Simulation summary

CH₃C(O)CHCHCHCH_ads on rhodium (111) | rev-vdW-DF2 | shortest bond from adsorbate C to surface Rh: 2.04 Å | shortest bond from adsorbate O to surface Rh: 2.19 Å | longest C-C bond length within the adsorbate: 1.51 Å | C-O bond length within the adsorbate: 1.35 Å